DFT results

Crystal & Functional & Remark & Smallest Sn-Sn interatomic spacing [Å] \\
\hline
Σ13 (320)[001] symmetric tilt grain boundary in β-Sn & DFT (r2SCAN) & r2SCAN puts another bulk phase lower; may depend on the cell's size & 2.97 \\